Simulation summary

According to rev-vdW-DF2//r²SCAN+rVV10, the reaction O-H* + Hf(NMe2)4 → O-Hf(NMe2)3* + HNMe2 (Hf(NMe2)4 = tetrakis(dimethylamido)hafnium) at a full inhibitor layer of butyltrihydroxysilane (bound by Si(nBu)(OH)3 + OH* → SiC4H11O3* + H2O; 4.2 per nm²), less one molecule per cell, on amorphous HfO2 with 6.7 OH per nm² (1.19 nm² cell) (remark: not checked against measurements; one patch of a glass that a learned potential made; the inhibitors move aside, over an unknown barrier; the reference layer relaxed to a lower form) has an apparent barrier (transition state vs. separated reactants) of 2.37 eV, an activation barrier relative to the adsorbed state of 3.25 eV, a shift of the transition-state energy by the inhibitor, inhibited less uninhibited surface, each at its best site of 4.04 eV, a ΔE_rxn (separated reactants → adsorbed products) of 1.63 eV and a reaction energy including product desorption, relative to the separated reactants of 0.84 eV.

At the transition-state theory on r²SCAN+rVV10 level, the reaction [C7H5O2]* + Ru(tmm)(CO)3 → [C7H5O2]Ru(tmm)(CO)2* + CO (Ru(tmm)(CO)3 = tricarbonyl(trimethylenemethane)ruthenium) at a full inhibitor layer of benzoic acid (bound by PhCOOH → C7H5O2* + ½ H2; 1.9 per nm²) on bare Ru(0001) (1.57 nm² cell, gas at 10 Pa) (remark: not checked against measurements; an unconfirmed saddle; with estimated vibrations) shows a log10(net TOF / s⁻¹) at 150 °C, without competing reactions of -15.5, a log10(net TOF / s⁻¹) at 250 °C, without competing reactions of -12.8 and a log10(net TOF / s⁻¹) at 350 °C, without competing reactions of -10.9.

According to transition-state theory on r²SCAN+rVV10, the reaction HfCl4 → HfCl3* + Cl* at a full inhibitor layer of butyltrihydroxysilane (bound by Si(nBu)(OH)3 → SiC4H11O3* + ½ H2; 5.4 per nm²) on clean Cu(111) (1.48 nm² cell, gas at 10 Pa) (remark: not checked against measurements; from a constrained structure, not a true saddle; includes a rearrangement of the surface; the reference layer relaxed to a lower form; the top may be a constrained point on the way into the layer; with estimated vibrations) has an Arrhenius activation energy of the surface reaction starting from the adsorbed state at 250 °C of 1.35 eV, a log10 of the forward rate constant from the adsorbed state (s⁻¹) at 250 °C of 0.1 and a log10(r_fwd / s⁻¹) per site at 250 °C, reverse reaction neglected of -10.3.

According to transition-state theory on rev-vdW-DF2//r²SCAN+rVV10, the reaction Si(NCO)4 → Si(NCO)3* + NCO* at a full inhibitor layer of butanethiol (bound by BuSH → C4H9S* + ½ H2; 5.9 per nm²) on clean Mo(110) (1.54 nm² cell, gas at 10 Pa) (remark: not checked against measurements; from a constrained structure, not a true saddle; its electronic state is in doubt; the inhibitors move aside, over an unknown barrier; the top may be a constrained point on the way into the layer; with estimated vibrations) has a log10(net TOF / s⁻¹) at 150 °C, without competing reactions of -40.1, a log10(net TOF / s⁻¹) at 250 °C, without competing reactions of -33.7 and a log10(net TOF / s⁻¹) at 350 °C, without competing reactions of -29.2.

At the optB88-vdW//r²SCAN+rVV10 level, H2O adsorbed on a full inhibitor layer of benzenethiol (bound by PhSH → C6H5S* + ½ H2; 2.0 per nm²) on clean W(110) (1.48 nm² cell) (remark: r2SCAN+rVV10 missed its lab check on layers' densities and losses) shows a ΔE_ads for the molecularly adsorbed state (negative = stable) of -0.30 eV.

At the rev-vdW-DF2//r²SCAN+rVV10 level, the reaction Ru(tmm)(CO)3 → Ru(tmm)(CO)2* + CO* (Ru(tmm)(CO)3 = tricarbonyl(trimethylenemethane)ruthenium) at a full inhibitor layer of butylsilane (bound by SiH3(nBu) → SiC4H11* + ½ H2; 5.6 per nm²) on clean (100)-oriented TiN surface (1.78 nm² cell) (remark: not checked against measurements; from a constrained structure, not a true saddle; its electronic state is in doubt) shows an activation barrier relative to the adsorbed state of 5.86 eV.

According to r²SCAN+rVV10, the reaction N-H* + Si(NCO)4 → N-Si(NCO)3* + HNCO on amorphous Si3N4 surface with 4.3 NH2 nm⁻² and 4.3 NH nm⁻² (1.16 nm² cell) (remark: not checked against measurements; its edge-sharing tetrahedra may be unusually reactive; one patch of a glass that a learned potential made; the slab has a lower form) has a ΔE_rxn (separated reactants → adsorbed products) of -1.40 eV, a reaction energy including product desorption, relative to the separated reactants of -0.83 eV and an E_des of the gaseous product of 0.58 eV.

At the transition-state theory on r²SCAN+rVV10 level, the reaction C4H7O2* + H2 → nPrCOOH + H* at a full inhibitor layer of butanoic acid (bound by nPrCOOH + OH* → C4H7O2* + H2O; 0.7 per nm²) on methylated amorphous SiO2 (a model of SiOCH), with 2.8 Si-CH3 and 1.4 OH per nm² (1.45 nm² cell, gas at 10 Pa) (remark: this method missed its lab check on layers' densities and losses; one patch of a glass that a learned potential made; the slab may have a lower form) shows an Arrhenius activation energy of the surface reaction starting from the adsorbed state at 250 °C of 1.51 eV, a log10 of the first-order pre-exponential factor for reaction of the adsorbed species in s⁻¹ at 250 °C of 9.5, a log10 of the forward rate constant from the adsorbed state (s⁻¹) at 250 °C of -5.1, a log10 of the rate constant of the reverse reaction in s⁻¹ at 250 °C of 5.2, an Arrhenius activation energy for product desorption into the gas phase at 250 °C of 0.49 eV and a base-10 logarithm of the Arrhenius A factor for release of the gaseous product from the surface, in s⁻¹, at 250 °C of 16.7.

According to transition-state theory on rev-vdW-DF2//r²SCAN+rVV10, the reaction C2H5O* → C2H5* + O* at a full inhibitor layer of ethanol (bound by EtOH → C2H5O* + H*; 5.1 per nm²) on bare TiSi2(001) in the C54 phase (1.57 nm² cell) (remark: r2SCAN+rVV10 missed its lab check on layers' densities and losses; a lower path may exist; other bonds change too; the loss may only thin the layer; the product can fall back, so it assumes a further step that takes 1 s; the products may lie far above their lowest places; the slab has a lower form; with estimated vibrations) has a log10(net TOF / s⁻¹) at 150 °C, without competing reactions of -5.3, a log10(net TOF / s⁻¹) at 250 °C, without competing reactions of -1.8, a log10(net TOF / s⁻¹) at 350 °C, without competing reactions of -0.9 and a log10(net TOF / s⁻¹) at 450 °C, without competing reactions of -0.8.

At the transition-state theory on HSE06-D3(BJ)//r²SCAN+rVV10 level, the reaction O-H* + Ru(EtCp)2 → O-Ru(EtCp)* + EtCpH (Ru(EtCp)2 = bis(ethylcyclopentadienyl)ruthenium) at a full inhibitor layer of aniline (bound by aniline + OH* → C6H6N* + H2O; 2.7 per nm²) on native oxide of molybdenum, modeled as amorphous MoO3 with 4.1 OH per nm² (1.46 nm² cell, gas at 10 Pa) (remark: not checked against measurements; a higher saddle may lie on the way; a surface atom is drawn up, over an unknown barrier; no saddle was found; one patch of a glass that a learned potential made; the products lie above the transition state; with estimated vibrations) shows a log10(net TOF / s⁻¹) at 150 °C, without competing reactions of -21.5, a log10(net TOF / s⁻¹) at 250 °C, without competing reactions of -16.5 and a log10(net TOF / s⁻¹) at 350 °C, without competing reactions of -13.2.

At the transition-state theory on optB88-vdW//r²SCAN+rVV10 (no better than guessing on published processes) level, the initial uptake of MoO2Cl2 with no inhibitor on Si(100)-(2×1):H with one H per dimer atom versus amorphous HfO2 with 6.7 OH nm⁻² (precursor at 10 Pa) (remark: r2SCAN+rVV10 missed its lab check on sticking probabilities; first steps on ideal surfaces, not a film's selectivity; one patch of a glass that a learned potential made; the limits are for a further step that takes 1 s or no time; this approach missed its lab check on selectivity; uptake on H-terminated Si may be too low) shows a lower-limit uptake-rate ratio of hydrogen-passivated silicon to HfO2 at 250 °C (log10 scale) of -10.2, a lower-limit uptake-rate ratio of hydrogen-passivated silicon to HfO2 at 400 °C (log10 scale) of -8.7, a lower-limit uptake-rate ratio of hydrogen-passivated silicon to HfO2 at 550 °C (log10 scale) of -7.6, a log10 uptake rate ratio (H-terminated Si/HfO2, 250 °C, upper bound) of -7.0, a log10 uptake rate ratio (H-terminated Si/HfO2, 400 °C, upper bound) of -6.4 and a log10 uptake rate ratio (H-terminated Si/HfO2, 550 °C, upper bound) of -5.9.

At the HSE06-D3(BJ)//r²SCAN+rVV10 level, the reaction O-[C10H23Si]* + MoO2Cl2 → O-MoOCl2(O[C10H23Si])* at a full inhibitor layer of (dimethylamino)dimethyl(octyl)silane (bound by SiMe2(nOct)(NMe2) + H* → SiC10H23* + C2H7N; 2.7 per nm²) on a-Al2O3 (7.2 OH/nm²) (1.11 nm² cell) (remark: not checked against measurements; an unconfirmed saddle; one patch of a glass that a learned potential made; the slab has a lower form) shows an apparent barrier (transition state vs. separated reactants) of 0.55 eV and an activation barrier relative to the adsorbed state of 1.32 eV.